Calculated properties

| compound | space group | functional | net magnetic moment μ [μB per atom] |
|---|---|---|---|
| intermetallic HfTiMn<sub>4</sub> | No. 160 | DFT-r2SCAN | 0.67 |
| silver bismuth iron oxide Ag<sub>3</sub>BiFe<sub>4</sub>O<sub>12</sub> | No. 204 | DFT-r2SCAN | 0.00 |